Q: What does HSE06 ΔSCF on r²SCAN+rVV10 geometries give for a B atom (bonded to 3 Cl, and to O of the surface) of intact adsorbed BCl3 on hydroxyl-terminated MgO(111) with 13.1 bridging OH groups per square nanometer (coverage = 1.09/nm2) (remark: not checked against measurements; a bond of the surface opens)?
A: The B 1s core-level shift with respect to B bound to 3 Cl atoms in gaseous BCl₃ is -4.69 eV.

Task: estimate the PBEsol ΔSCF on r²SCAN geometries result for B on Ge's site next to Bi on Ge's site in diamond-cubic Ge [Fd-3m] (at the measured lattice, charge 0, atom: B with 3 Ge at 2.13 Å and 1 Bi at 2.41 Å, part of the defect) (remark: such values missed their lab check, which had only other elements; one k-point can split like atoms by about 0.3 eV).
Answer: B 1s core-level binding energy shift relative to substitutional B on the Ge site in charge state -1 0.38 eV